Computed values

Formula  Space group  Case  Functional  Remark  Highest-frequency Γ mode without LO–TO splitting [cm-1]
Ba1 In1 Pt1 Sn2  Imm2  -0.8% biaxial strain in the (001) plane  DFT (PBEsol)  without LO-TO splitting  181
La1 Mg1 Sn1  I4/mmm  -  HSE06 hybrid DFT  without LO-TO splitting  218
L12 NbRh3  -  -1.5% biaxial strain in the (110) plane  HSE12  without LO-TO splitting  263
Cd2 S2 Te3 Zn3  R3m  +2.4% biaxial strain in the (0001) plane  PET-OMat-S+D3(BJ) (machine-learned potential)  without LO-TO splitting  306